Simulation summary

[RPBE] W at the Σ13 (431)[-111] STGB in fcc Cu, solute coverage of one atom per 0.98 nm² (remark: the same calculation in r2SCAN missed its lab check): energy change on moving the solute from a substitutional site in bulk Cu to the most stable segregation site = -0.26 eV
[r2SCAN meta-GGA] La at the coincidence interface of Cu(111) with bcc Ta(110), substituting for Cu 3.1 Å from the interface plane, one solute atom per 0.78 nm², matched at 14:10 surface cells, rotated by 10.2°, Ta strained by 3.1% and -2.7% (remark: not checked against measurements; an idealized interface, with no sites tried inside the Ta): E_seg vs. substitutional solute in bulk Cu (E_seg < 0: segregation favored) = -0.72 eV